Crystal & Space group & Case & Method & Remark & Result \\
\hline
elementary step cyclo[CCCHCHCH]_ads → CCHCHCHC_ads at the Al/Ni-terminated NiAl(110) surface & - & - & rev-vdW-DF2 & not checked against measurements & ΔE$_{rxn}$ (species adsorbed separately) -0.09 eV \\
phosphorus incorporated on the silicon sublattice at the [1$\bar{1}$0]-axis (112) symmetric tilt grain boundary of C11b-phase MoSi$_2$ & - & 1.22 solute atoms per nm² & LAK + Landauer transport & the same calculation in r2SCAN missed its lab check on pure metals' clean boundaries; may not be converged; sensitive to the cell, as the crystal has few channels & RA_doped − RA_clean -3.4 fΩ m²; Sharvin-corrected specific resistance 13.0 fΩ m²; R̄ 60.2 %; ballistic Landauer conductance per unit area 0.04628 ×10¹⁵ S/m² \\
Si–N bond cleavage in Si(NH$_2$)$_2$F-NHSiH$_3$ (silicon nitride cluster model) via acid hydrolysis with aqueous H$_3$O⁺ & - & 4 further explicit waters, etchant at 1 mol/L, associative path & ωB97M-V/SMD//B3LYP-D4 & this method missed its lab check & reactant-complex free energy at 25 °C, referenced to the free reactants -2.3 kJ mol⁻¹; ΔG‡(TS1) vs. separated reactants (Si–O formation, 25 °C) 12.9 kJ mol⁻¹; ΔG for forming the first intermediate, an adduct, from the separate reactants at 25 °C -16.9 kJ mol⁻¹; relative Gibbs energy of the third transition state (hydrogen transfer, 25 °C, separated reactants = 0) -19.0 kJ mol⁻¹; free energy of adduct intermediate IM3 with respect to the isolated reactants at 25 °C -49.6 kJ mol⁻¹; relative Gibbs energy of TS4 (Si-N bond breaking, 25 °C, separated reactants set to zero) -15.2 kJ mol⁻¹ \\
a free-standing (001) film of 6 cation layers cut from antipolar orthorhombic (Pbca) ZrO2 & - & indexed on a 10.1 × 5.3 × 5.1 Å cell, with 5 H2O taken up on each face per 53 Å² cell & r²SCAN on r²SCAN+rVV10 geometries & not checked against measurements; some molecules are loosely bound and turn easily; sensitive to the arrangement of H & magnitude of the vacuum-level step across the film 1.04 eV \\
bare Si(100), with buckled dimers (p(2×2)) & - & F atom (bonded to Si of the surface; one of 3 alike) of reacted SF6 (split into F3S (on Si) and 3 × F (on Si)), coverage 0.85 per nm² & r²SCAN ΔSCF on r²SCAN+rVV10 geometries & not checked against measurements; other products may be lower & F 1s core-electron binding energy shift (ΔCEBE) relative to F bound to S in an isolated SF$_6$ molecule -4.38 eV; F 1s binding-energy shift excluding final-state relaxation, relative to F bound to S in gaseous SF$_6$ -1.88 eV; final-state term of ΔBE(F 1s) vs. gas-phase SF$_6$ (reference F bonded to S) -2.50 eV \\
gaseous TiF3 & - & name: titanium trifluoride & r²SCAN-D4//ωB97X-D3(BJ) & - & IE_v 9.41 eV \\
oxygen vacancy (V_O) close to the interface between amorphous HfO$_2$ and amorphous In$_3$GaZn$_2$O$_8$ & - & 1.7 Å into the amorphous In3GaZn2O8 from interface 1, at a site bonded to 1 Ga + 2 In + 1 Zn & r²SCAN & one site in one model; a metastable level in HSE06; the glass itself may hold the carrier; the same calculation in HSE06 missed its lab check & (+1/0) charge transition level above the VBM of amorphous In$_3$GaZn$_2$O$_8$ 0.59 eV \\
bare Cu(111) & - & one impact of a neutral 25 eV H atom, incident along the normal, on a line that passes 0.71 Å from Cu at the top and 1.90 Å from Cu at the top, slab at 0 K, at the moment of the greatest force on the projectile & r²SCAN+rVV10 on r²SCAN geometries & not checked against measurements; one trajectory, not a mean; leaves out the loss to the electrons, which may be larger & relative potential energy (reference: substrate at rest, projectile far from the surface) 10.03 eV \\
a-InGaZnO$_4$ & - & O atom (bonded to 1 In, 1 Ga and 2 Zn; 3.43 Å from the defect) at interstitial H (charge +1; as a hydroxyl; nearest metals Zn at 2.4 Å, Zn at 2.5 Å, Zn at 2.6 Å, In at 2.7 Å and Zn at 2.9 Å) & r²SCAN & such values missed their lab check; a learned potential made the glass; includes a lasting rearrangement of the glass & C_Q(¹⁷O) 3.66 MHz; asymmetry parameter of the nuclear quadrupole interaction 0.82 \\
alpha-quartz SiO2 & P3221 & interstitial Cr & HSE06 & a lower state may be missing; less sure for a partly filled d or f shell; a charge may not be stable; the host's gap may be too narrow; this method missed its lab check & (0/-1) thermodynamic transition level above the valence band edge 7.14 eV; (0/-1) thermodynamic transition level below the conduction band edge 0.69 eV; (-1/-2) thermodynamic transition level above the valence band edge 7.30 eV; (-1/-2) thermodynamic transition level below the conduction band edge 0.52 eV \\
gas-phase reaction SiH2Me2 → SiHMe + CH4 & - & - & r²SCAN-D4//PBE0-D3(BJ) & the same calculation in ωB97M-V missed its lab check & one-step enthalpy of the transition state relative to the reactants at 298 K 292.1 kJ mol⁻¹ \\
reaction CH$_3$NC(CH$_2$)NCH$_2$* + O* → CH$_3$NC(CH$_2$)NCH* + OH* on the Ru(10$\bar{1}$1) surface & - & - & optB88-vdW//rev-vdW-DF2 & the same calculation in rev-vdW-DF2 missed its lab check & activation energy relative to the separately adsorbed reactants 1.49 eV \\